Calculated properties

When Pd₂AlS₃ (palladium aluminum sulfide) [Cm] is calculated with PET-MAD-S 1.6 (machine-learned potential), the bulk modulus is 81 GPa.

When intermetallic Pd₅AgZn₄ [P4/mmm] is calculated with MACE-MPA-0 (machine-learned potential), the bulk modulus is 125 GPa.

When HfZr2PtAu2Al3 [Amm2] is calculated with HSE06, the bulk modulus is 155 GPa.

When GeLa₂SiZn₂ [C2/m] is calculated with PBEsol, the bulk modulus is 82 GPa.

We ran PBEsol on CoCu [R-3m] and found that its bulk modulus is 202 GPa.

We ran r²SCAN on Ti₃VN₄ (titanium vanadium nitride) [Pm3̄m] (remark: doubtful: the cells may be in different spin or electronic states, so their differences needn't come from the stated change) and found that its bulk modulus is 283 GPa.

We ran r²SCAN on Hf₂Nb₄C₃ (hafnium niobium carbide) [C2/m] and found that its bulk modulus is 202 GPa.

When ScInSnF₆ (scandium indium tin fluoride) [P3] is calculated with r2SCAN+rVV10 (remark: doubtful), the bulk modulus is 22 GPa.

When intermetallic Pt₄Cu [R3̄m] is calculated with PET-OMat-S (machine-learned potential), the bulk modulus is 218 GPa.

When intermetallic Pt₅In₃ [Pbam] is calculated with PBEsol, the bulk modulus is 191 GPa.

When SrRuRhP₂ (strontium ruthenium rhodium phosphide) [I4̄m2] is calculated with PBEsol, the bulk modulus is 96 GPa.

We ran MACE-MPA-0 (machine-learned potential) on B₃CFeMn₃ [Pm] and found that its bulk modulus is 231 GPa.

We ran r²SCAN on Sr3Mg3Sn2O [P1] and found that its bulk modulus is 32 GPa.

When ScTiNi [Pnma] is calculated with PET-OMat-S (machine-learned potential), the bulk modulus is 100 GPa.

When BiGeSc₂Te₂Y₂ [P2/m] is calculated with HSE06, the bulk modulus is 64 GPa.

When intermetallic K₅CuBi₂ [R3̄m] is calculated with PET-OMat-S (machine-learned potential), the bulk modulus is 14 GPa.